Computed values

Compound & Symmetry & Method & Remark & Highest zone-center phonon [cm-1] \\
\hline
lead dihydride (PbH$_{2}$) & P4$_{2}$/mnm, No. 136 & PBEsol & without LO-TO splitting & 1068 \\
NbMo2Pt & P42/mmc & PET-MAD-S 1.6 (machine-learned potential) & without LO-TO splitting & 303 \\
osmium disulfide (OsS$_{2}$) & Pnnm, No. 58 & PBEsol & without LO-TO splitting & 516 \\
α-hafnium & - & CHGNet 0.3.0 (machine-learned potential) & without LO-TO splitting & 93 \\